First-principles data

With MS0, we obtain for the In4AlP4Sb(100) surface (I-4m2) (8.4-Å-thick slab) an E_vac − E_VBM of 4.68 eV.
Calculations on the Ca4BiTe2I(100) surface (I4/mmm) (6.3-Å-thick slab) with DFT (PBEsol) yield an E_vac − E_VBM of 4.35 eV.
With r2SCAN meta-GGA, we obtain for a two-dimensional crystal of tin monoarsenide an E_vac − E_VBM of 5.58 eV.
Calculations on the (010) surface plane of Sc2AlNbO7 (scandium aluminum niobium oxide) (Cm) (13.3-Å-thick slab) with DFT (PBEsol) yield an E_vac − E_VBM of 6.32 eV.
With DFT (PBEsol), we obtain for the (100) surface plane of Ba2PbF6 (barium lead fluoride) (Immm) (4.3-Å-thick slab) an E_vac − E_VBM of 6.11 eV.
Calculations on the InAl4P3Sb2(11-20) surface (R3m) (6.2-Å-thick slab) with sX-LDA yield an E_vac − E_VBM of 5.55 eV.
Calculations on the (001) surface of Cr4SnS8 (F-43m) (10.0 Å film) with HSE06 hybrid DFT yield an E_vac − E_VBM of 6.10 eV.
With DFT-LDA, we obtain for the (110) surface of ZnMoO4 (P2/c) (7.2 Å film) an E_vac − E_VBM of 8.23 eV.
Calculations on the Ga3Al2P2Sb3(11-20) surface (R3m) (8.3-Å-thick slab) with DFT (PBEsol) yield an E_vac − E_VBM of 4.92 eV.
Calculations on a slab cut parallel to the (100) plane of strontium dioxide (slab thickness of about 10 Å) with r2SCAN meta-GGA yield an E_vac − E_VBM of 4.25 eV.
With HISS, we obtain for the (11-20) surface plane of LiMnIrO6 (lithium manganese iridium oxide) (P312) (10.0-Å-thick slab) (remark: doubtful: this k-mesh is coarse for a metal) an E_vac − E_VBM of 8.50 eV.
Calculations on the BaCaCdPAs(010) surface (Cmc21) (8.6-Å-thick slab) with vdW-DF yield an E_vac − E_VBM of 1.99 eV.
With DFT-LDA, we obtain for the (10-10) surface plane of cesium dibromoiodate(I) (R-3m) (3.7-Å-thick slab) (remark: doubtful: a label or description may not fit the structure that was computed) an E_vac − E_VBM of 6.55 eV.
Calculations on the Pb4SnSe4Te(11-20) surface (R-3m) (8.7-Å-thick slab) with AM05 yield an E_vac − E_VBM of 4.43 eV.
With HSE06 hybrid DFT, we obtain for a two-dimensional crystal of Sn2PtSe6 (tin platinum selenide) (R-3) (1 monolayer) an E_vac − E_VBM of 6.61 eV.
With DFT-LDA, we obtain for the CaYO2Cl(010) surface (C2/m) (5.9-Å-thick slab) an E_vac − E_VBM of 5.43 eV.